| Formula | Space group | System | Theory | Remark | Result |
|---|---|---|---|---|---|
| gaseous ZnMe(OH) | - | name: hydroxo(methyl)zinc | ωB97M-V//ωB97X-D3(BJ) | more diffuse functions might bind the anion more; the ion is at best metastable | Zn 4s share of the extra electron's orbital in the relaxed anion 29 %; C 2p share of the extra electron's orbital in the relaxed anion 6 %; C 2s share of the extra electron's orbital in the relaxed anion 4 %; O 2p share of the extra electron's orbital in the relaxed anion 4 %; share of the extra electron's orbital in the relaxed anion that lies outside the free atoms' occupied shells 52 %; root-mean-square radius of the extra electron's orbital in the relaxed anion 3.3 Å |
| NH2 adsorbed on GaN(0001), with NH2 on three in four of the top Ga atoms and NH3 on the rest | - | adsorbed without dissociation, 0.95/nm² | r²SCAN+rVV10 | the slab has an unscreened polarization field | net Bader charge on the adsorbate -0.06 e; vacuum level shift on adsorption -0.04 eV; magnitude of the adsorbate's Hirshfeld spin moment 0.89 μB |
| Zr5Al3C | P63/mcm | r²SCAN geometry | HSE06 | - | mean Fermi velocity 4.58 ×10⁵ m/s |
| rutile tin dioxide | P42/mnm | Sc_Sn | r2SCAN | - | distance from the Sc atom to its nearest neighbour, O (charge 0) 2.01 Å; displacement of the Sc atom from the lattice site (charge 0) 0.14 Å; distance from the Sc atom to its nearest neighbour, O (charge -1) 2.09 Å; displacement of the Sc atom from the lattice site (charge -1) 0.00 Å |
| the aqueous cleavage of the Si-N bond of SiH3-NHSiH3 (a cluster model of hydrogen-rich nitride or polysilazane) by H3PO4 | - | 3 further explicit waters, etchant at 1 mol/L, direct path with no adduct | r²SCAN-D4/SMD//B3LYP-D4 | this method missed its lab check | Gibbs energy of the reactant complex relative to the separated reactants (25 °C) 24.6 kJ/mol; Gibbs energy of the transition state relative to the separated reactants (Si-O forms and Si-N breaks, 25 °C) 50.6 kJ/mol; Gibbs energy of the product complex relative to the separated reactants (25 °C) -31.2 kJ/mol |
| bare Ru(0001) | - | band of the C-C stretch of CH bonded to two C and Ru (mixed with the bend of CH bonded to two C and Ru; the highest in wavenumber of 4 such; 2 modes per cell) at the reacting site after the step aniline → NHPh* + H* (aniline dissociates at a bond to H), 1.0 nm² cell | r²SCAN+rVV10 | such values missed their lab check in r2SCAN+rVV10; the product may have lower forms | harmonic wavenumber (intensity-weighted mean) 1461 cm-1; harmonic wavenumber with D in place of H 1414 cm-1 |
| low-density amorphous InGaZnO4 (4.75 g/cm³) | - | O atom (bonded to 2 In, 1 Ga and 1 Zn; 2.34 Å from the defect) at an O vacancy (charge +2; the missing O was bonded to 1 In, 1 Ga and 1 Zn; nearest metals Zn at 1.7 Å, In at 2.3 Å, Ga at 2.3 Å, Ga at 3.3 Å and Zn at 3.5 Å) | LAK on r²SCAN geometries | such values missed their lab check; a learned potential made the glass | quadrupole coupling C_Q of ¹⁷O -4.22 MHz |
| Cu (copper) | Fm-3m | (111) cleavage through a layer of interstitial H, 36.17 H atoms/nm² (2 per primitive in-plane cell), charge-neutral supercell, cleaved between atomic layers 2.06 Å apart | RPBE on rescaled r²SCAN geometries | not checked against measurements; the guests by themselves already part the crystal | change in the rigid work of separation per H atom (from the pure crystal's) -0.43 eV; peak traction (in rigid separation, estimated at r2SCAN's peak opening) -0.38 GPa; relative change in the peak traction (from the pure crystal's, estimated at r2SCAN's peak opening) -102.2 % |
| gaseous Ir(SiH3)(CO)2 | - | - | ωB97X-D3(BJ) | - | dipole moment 1.93 D |
| hydroxyl-terminated α-Al2O3(0001) (15.3 μ-OH/nm²) | - | band of the bend of OH bonded to two Al (one mode per cell) at the reacting site after the step O-MoF5* + H2O → O-MoF4(OH)* + HF (earlier: MoF6 binds at O-H and loses F as HF), simulation cell of 1.4 nm² | PBEsol | such values missed their lab check in r2SCAN+rVV10; the product may have lower forms; less sure, as it couples to atoms that were held | harmonic wavenumber 941 cm-1 |
| clean Si(001)-(2×1) with one subsurface As atom just below the reaction site | - | reaction SiH2Cl2(g) → SiHCl2* + H* (dissociative adsorption) at the two atoms of one dimer (bare Si and bare Si), surface supercell of 2.36 nm² | r²SCAN+rVV10 | not checked against measurements | adsorption energy before reaction (negative if bound) -0.34 eV; reaction energy (from the separated reactants to the product) -2.16 eV; reaction energy (from the separated reactants to the product, at the best site found) -2.31 eV |
| reaction CF3CHFCF3(g) + e⁻ → CF3CHCF3⁻(g) + F(g) | - | parent molecule: 1,1,1,2,3,3,3-heptafluoropropane | ωB97M-V//ωB97X-D3(BJ) | not checked against measurements | thermochemical threshold energy at 0 K 2.02 eV |